formula	symmetry	system	method	remark	result
methylated amorphous SiO2 (a model of SiOCH), with 2.8 Si-CH3 and 1.4 OH per nm²	-	reaction O-H* + MoCp2H2 → O-MoH2(C5H5)* + CpH (MoCp2H2 = bis(cyclopentadienyl)dihydridomolybdenum), 1.45 nm² cell, gas at 10 Pa	transition-state theory on ωB97M-V//r²SCAN+rVV10	not checked against measurements; one patch of a glass that a learned potential made; the slab may have a lower form	Arrhenius desorption energy E_des of the gaseous product, T = 250 °C 1.16 eV; log10 of the rate coefficient for desorption of the gaseous product in s⁻¹ at 250 °C 7.9
HfCp(NMe2)3 adsorbed on 4H-SiC(0001), with one OH on each top Si atom	-	coverage 1.02 per nm², intact	r²SCAN+rVV10	not checked against measurements; an idealized termination	E_ads (negative for stable adsorption) -0.80 eV
gas-phase reaction Ir(hfac)(chd) → Ir(chd) + hfac	-	chd: 1,3-cyclohexadiene, hfac: hexafluoroacetylacetonato	PBE0-D3(BJ)	-	Ir-O bond length to the leaving ligand in the reactant 2.036 Å; summed Wiberg-Mayer bond order to the departing ligand 0.75; Q_Bader(L), L = leaving ligand, reactant geometry -0.71 e; electronic bond dissociation energy without fragment relaxation 602 kJ mol⁻¹
the second transition state in the aqueous cleavage of the Si-O bond of Si(OH)2F-OSiH3 (a cluster model of SiO2) by acid hydrolysis with H3O⁺	-	3 further explicit waters, etchant at 1 mol/L, associative path; at this point: 2 H transfers	B3LYP-D4/C-PCM	-	Si–O_LG distance (LG: leaving group) 1.783 Å; imag. freq. (abs. value) 371 cm⁻¹
oxygen–titanium neutral-atom pair in isolation	-	lowest electronic state found, head-on collision, by centre-of-mass energy	scalar-relativistic LDA	not checked against measurements	distance of closest approach at 1 eV 1.153 Å; distance of closest approach at 3 eV 1.123 Å; distance of closest approach at 10 eV 1.043 Å; distance of closest approach at 30 eV 0.909 Å; distance of closest approach at 100 eV 0.726 Å; distance of closest approach at 300 eV 0.554 Å
InGaZnO4	P2/m	Ga on Zn's site next to a vacancy of Zn, Ga and Zn ordered in rows, charge 0, spin 1/2, about Cs symmetry, nucleus: In with 6 O at 2.14 to 2.22 Å, 3.98 Å from the atom with the most spin	DD-PBE0 on HSE06 geometries	this charge is never the stable one	indium-115 quadrupole coupling constant eQV_zz/h 155 MHz; site spin magnetisation (Voronoi-cell integration) 0.000 electrons
interstitially incorporated La in amorphous Si₂N₂O	-	mean over cells' lowest sites	r²SCAN	not checked against measurements; a learned potential made the glass; the guest binds to a flaw of the glass in some cells	transition level (3+/+) above Ev 0.64 eV
pristine NiAl(110)	-	recoil ejection of Al from the surface, kick along the outward normal to the Al atom, which has 6 Al-Ni and 4 Al-Al bonds to the surface and is outermost, 0.92 nm² cell at 0 K, one trajectory after a recoil of 6.623 eV	r²SCAN molecular dynamics	-	kinetic energy of the aluminum atom's motion normal to the surface at 7.91 fs into the trajectory 6.19 eV; kinetic energy of the aluminum atom's motion normal to the surface at 16.28 fs into the trajectory 5.24 eV; kinetic energy of the aluminum atom's motion normal to the surface at 23.92 fs into the trajectory 4.29 eV; kinetic energy of the aluminum atom's motion normal to the surface at 34.25 fs into the trajectory 3.26 eV; kinetic energy of the aluminum atom's motion normal to the surface at 46.12 fs into the trajectory 2.47 eV; kinetic energy of the aluminum atom's motion normal to the surface at 57.36 fs into the trajectory 1.93 eV
LaRu₂Ge₂	I4/mmm	r2SCAN structure	r²SCAN + Boltzmann transport with a constant relaxation time	this method missed its lab check on Hall coefficients for a constant mean free path; so anisotropic that a polycrystal's value can lie far from the mean	295 K ordinary Hall coeff. (low field, B along a, − for electrons, + for holes) 3.90 ×10⁻¹⁰ m³/C; low-field ordinary Hall coefficient RH at 295 K for B ∥ c 3.63 ×10⁻¹⁰ m³/C; ordinary Hall coefficient R0 in the weak-field limit at 295 K, averaged over directions (negative for electron-like carriers) 3.81 ×10⁻¹⁰ m³/C
surface reaction RuHOF₃_ads → RuOF₃_ads + H_ads on single-crystal Ru(0001)	-	-	harmonic transition-state theory on rev-vdW-DF2	this method missed its lab check on barriers; further bonds break past the saddle	log10 of the forward rate constant in s⁻¹ at 200 °C 9.5; log10 of the forward rate constant in s⁻¹ at 300 °C 10.2; log10 of the forward rate constant in s⁻¹ at 400 °C 10.8; log10 of the reverse rate constant in s⁻¹ at 300 °C, per site at unit coverages 6.3
wurtzite Al0.67Sc0.33N with Ca on 4.17% of the cation sites and Si on 4.17% of the cation sites	-	stress-free, one quasi-random Al28Sc16Si2Ca2N48 cell	r²SCAN+rVV10	-	ε11^S (static, ⊥ c) 9.71; static dielectric constant parallel to c at constant strain, ε∥^S 12.88
GaAs (gallium arsenide)	F4̄3m	in uniaxial strain normal to (110), lateral lattice held	r²SCAN	-	E_strain at tensile strain ε = 18% 225.6 meV per atom; E_strain at tensile strain ε = 21% 287.0 meV per atom; E_strain at tensile strain ε = 24% 349.8 meV per atom; E_strain at tensile strain ε = 27% 413.1 meV per atom; E_strain at tensile strain ε = 30% 475.2 meV per atom
arsenic-substituted Al₀.₇₅Sc₀.₂₅N in the wurtzite structure at an anion-site concentration of 8.33%	-	stress-free, one quasi-random Al36Sc12N44As4 cell	GGA-PBEsol	not checked against measurements	a-axis lattice constant 3.305 Å; lattice parameter c 5.040 Å
aqueous H₂O + Ti(OH)₃(OSi(OH)₃) reaction that gives Si(OH)₄ + Ti(OH)₄	-	undissociated molecules at 1 mol/L in pure water, no explicit solvent	DLPNO-CCSD(T)/CBS//B3LYP-D4 plus ωB97M-V/SMD solvation	checked against only a few measurements	free energy of reaction ΔGr (T = 25 °C) 8.7 kJ mol⁻¹
reaction 6 TiAl(s) + Ti(CH3)Cl3(g) → 3 TiAl2(s) + 3/2 TiCl2(s) + 3/2 TiH2(s) + TiC(s)	-	-	r²SCAN+rVV10//rev-vdW-DF2	this method missed its lab check, putting depositions too far uphill	ΔE_rxn (electronic) -4.72 eV; free energy change of the reaction at 200 °C, 1 bar of each gas -3.37 eV; free energy change of the reaction at 300 °C, 1 bar of each gas -3.06 eV; free energy change of the reaction at 400 °C, 1 bar of each gas -2.76 eV
H–Si(100)(2×1) with one Si–H bond per dimer atom	-	band of the bend of CH bonded to two C and Ru (mixed with the C-C stretch of CH bonded to two C and Ru; skeletal bend at CH bonded to two C and Ru; the highest in wavenumber of 6 such; 2 modes per cell) at the reacting site after the step Si-H* + RuCp2 → Si-Ru(C5H5)* + CpH, 1.2 nm² cell	GGA-PBEsol	not checked against measurements; the product may have lower forms	out-of-plane IR intensity per cell 0.3 km/mol
dissociative electron attachment to gas-phase SnBr yielding Br⁻ and Sn	-	-	r²SCAN-D4//ωB97X-D3(BJ)	not checked against measurements; an atom's spin-orbit lowering may be too small	0 K thermochemical threshold energy 0.15 eV
amorphous Si₃N₄ bearing 4.3 NH₂ groups and 4.3 NH groups per square nanometer	-	C atom (in C4F5; bonded to F and C, and to N of the surface) of reacted hexafluorobutadiene (split into C4F5 (on N) and F (on Si)), coverage 0.86 per nm²	r²SCAN+rVV10	one small patch, and a learned potential made the glass; the surface is metastable, as it has a lower form; other products may be lower	bonded C–F distance 1.35 Å; d(C–C) 1.35 Å; C(adsorbate)-N(surface) bond distance 1.34 Å; height above the topmost non-hydrogen atom of the adsorbate-free surface 0.5 Å
gas-phase dissociative electron attachment e⁻ + SnMe(NH2) → SnMe + NH2⁻	-	-	ωB97M-V//ωB97X-D3(BJ)	not checked against measurements	0 K thermochemical threshold energy 2.56 eV
electron ionization of gaseous FeI₂(CO)₃ with neutral loss of FeI₂(CO)₂ to leave CO⁺ and 2 free electrons	-	-	ωB97M-V//ωB97X-D3(BJ)	not checked against measurements; a ground state's spin is unsure	0 K thermochemical threshold energy 14.39 eV
gas-phase reaction Ta(OMe)5 + H2 → TaH(OMe)4 + MeOH	-	-	ωB97M-V//PBE0-D3(BJ)	not checked against measurements; the saddle lies below the separated products	enthalpy of activation at 298 K (one step, relative to separated reactants) 110.5 kJ mol⁻¹; one-step free-energy barrier at T = 298 K and p = 1 bar, measured from the isolated reactants 148 kJ mol⁻¹; one-step free-energy barrier at T = 500 K and p = 1 bar, measured from the isolated reactants 174 kJ mol⁻¹; one-step free-energy barrier at T = 700 K and p = 1 bar, measured from the isolated reactants 202 kJ mol⁻¹
Rh (rhodium)	Fm3̄m	A step (close-packed, with a square microfacet) on the (111) surface, unreconstructed, one layer high, from the vicinal (557) surface with terraces 13.1 Å wide, for the Rh atom with 10 neighbours within 3.20 Å	GGA-PBEsol	-	z − z_bulk (z along the outward normal of the vicinal surface) 0.04 Å; average bond length change relative to bulk 0.0 %; centroid of the occupied d-projected DOS with respect to EF -2.68 eV
S substituting for Ni at the (011) twin boundary in MnP-type NiSi	-	3.01 solute atoms per nm²	r²SCAN	the solute changed the boundary's structure	shortest sulfur-nickel distance 2.19 Å; shortest sulfur-silicon distance 2.20 Å; S solute Bader net charge -1.45 e; extra boundary-normal displacement of the grains compared with the clean boundary (positive = expansion) 0.35 Å
TiAl₃ (titanium trialuminide)	I4/mmm	C trapped at a vacancy of Ti, C next to 4 Al and 1 Ti	r²SCAN	-	net Bader charge of carbon -2.82 e; C Bader volume 19.4 Å3
gas-phase negative ion formation via e⁻ + TiCl₂(OH) → TiCl(OH)⁻ + Cl	-	-	ωB97M-V//ωB97X-D3(BJ)	not checked against measurements	0 K thermochemical threshold energy 3.73 eV
polar orthorhombic (Pca21) Hf0.5Zr0.5O2 with Cd on 6.25% of the cation sites and compensating vacancies on 3.12% of the O sites	-	stress-free, one quasi-random Hf15Zr15Cd2O62 cell, uniform polarization reversal with oxygen crossing the cation planes, through Pbcm	r²SCAN	the same calculation in r2SCAN+rVV10 missed its lab check; real films switch at far lower fields	intrinsic coercive field for forward switching, from the steepest slope of the energy path 18.1 MV/cm; ideal coercive field from the steepest point of the switching energy profile, backward 18.3 MV/cm
the reaction CH3CH* → CH2CH* + H* on Si-terminated C54-TiSi2(111)	-	-	RPBE//rev-vdW-DF2	-	transition-state energy relative to the adsorbed reactant 0.73 eV
Σ = 19 (116)[11̄0] symmetrical tilt GB in fcc Cu	-	-	r²SCAN	not checked against measurements; a lower structure may exist; the work of separation may be too high; may not be converged; the cut leaves faces that lie above the crystal's plain ones; may depend on the cell's size	work of separation per unit area 3.09 J m⁻²
CHNC adsorbed on the (010) surface of ScSi with mixed Sc/Si termination (lattice parameters c < a < b)	-	-	r²SCAN+rVV10//rev-vdW-DF2	the same calculation in rev-vdW-DF2 missed its lab check; the program warned about an electronic state	formation energy (gas-phase references: CH₄, NH₃, H₂) 4.10 eV
N_O in amorphous In-Ga-Zn-O (In:Ga:Zn = 2:1:2)	-	at an O site originally bonded to Ga at 1.80 Å, Zn at 1.96 Å, In at 2.10 Å	r²SCAN	a learned potential made the glass; not checked against measurements, and a related check on crystals missed; a single hole may be bound too weakly; one site in one model	donor ionization energy (+/0) 1.14 eV; acceptor level (0/−) below Ec 0.26 eV; donor level (+/0) above Ev 0.02 eV; acceptor ionization energy (0/−) 0.90 eV
breaking of the Ta-O bond in a cluster model of Ta₂O₅, TaO(OH)₂-OTaO(OH)₂, on reaction with F⁻ in the aqueous phase	-	3 further explicit waters, etchant at 1 mol/L, a path on which the metal first binds the new group	ωB97M-V/SMD//B3LYP-D4	this method missed its lab check; includes the metal's uptake of water; the metal may hold too few waters; forms with a further bridge, which can be much lower, were left out	Gibbs energy change ΔG for forming the prereaction complex from the separated reactants at 25 °C -57.1 kJ mol⁻¹; ΔG_TS1 relative to the sum of the isolated reactants (Ta–F bond making, T = 25 °C) -43.1 kJ mol⁻¹; Gibbs free energy of the intermediate (bond intact, new non-water ligand on the metal) relative to the separated reactants at 25 °C -94.5 kJ mol⁻¹; Gibbs free energy of TS2 (Ta–O bond cleavage) relative to the separated reactants at 25 °C -37.4 kJ mol⁻¹; ΔG of the product complex vs. separated reactants (25 °C) -70.6 kJ mol⁻¹
Ge (germanium)	-	O_Ge, at the measured lattice, charge 0, atom: Ge with 1 O at 1.85 Å and 3 Ge at 2.44 to 2.56 Å, 1.9 Å from the defect	PBEsol ΔSCF on r²SCAN geometries	such values missed their lab check; one k-point can split like atoms by about 0.3 eV; it made Ge-O's shifts about four times too small	Ge 2p binding energy shift with respect to the pristine bulk 0.42 eV